| Compound | Symmetry | System | Method | Result |
|---|---|---|---|---|
| In2Al4N3As3 | #156 | lattice fixed to that of Ga2Al4N3As3 | hybrid DFT (HSE06) | calculated band gap 0.00 eV |
| SrTlO6I | #149 | - | MN15-L | calculated lowest direct band-gap energy E_dir 2.504 eV |
| CsHgTlCl6 | #149 | uniaxially strained by +2% along [11-20] | HSEsol | calculated band gap 3.25 eV |
| LaCu2BiO2Te2 | #35 | - | M05 | photon energy at which the absorption coefficient reaches 10 μm⁻¹ 2.844 eV; reflectance at 589 nm 29.28 %; 589 nm refractive index 3.358; 589 nm extinction coefficient 0.035; 193 nm refractive index 2.786; 193 nm extinction coefficient 1.928 |